Calculated properties

NaCrSe2 in P-3m1, neutral Se monovacancy, 36-atom cell
functional: PBEsol+DMFT
max. long-lived d moment (PM state): 3.793 μB
largest equal-time local magnetic moment of any d shell: 3.929 μB

CaPd4P2 (001) in P42/mnm, 7.4 Å film
functional: r²SCAN
WF: 4.18 eV